ordered KBr0.5I0.5 [C2/m, #12]
functional: DFT-LDA
D_calc: 3.321 g/cc
mean nearest-neighbour (NN) spacing: 3.246 angstrom
lattice constant a: 15.41 angstrom
lattice parameter b: 4.652 angstrom
c-axis lattice parameter: 8.081 angstrom
conventional-cell β: 100.1 deg

CdMgS3TeZn2 [Pmm2, #25], 1 + 1 superlattice
functional: DFT (PBE)
D_calc: 4.166 g/cc
mean nearest-neighbour (NN) spacing: 2.463 angstrom
lattice constant a: 4.090 angstrom
lattice parameter b: 4.137 angstrom
c-axis lattice parameter: 11.57 angstrom
avg. distance from Cd to its 4 NNs: 2.684 angstrom